Within optB88-vdW, Ga_{Mo} in hexagonal TaMoS₄ (space group No. 187) (sublattice concentration 1/4) (remark: doubtful: it includes the strain energy of another functional's geometry) is found to have a substitution energy of 4.2 eV.

Within LAK, the (11-20) surface of InAlPAs (space group R3m) (8.2 Å film) is found to have an electron affinity of 3.8 eV.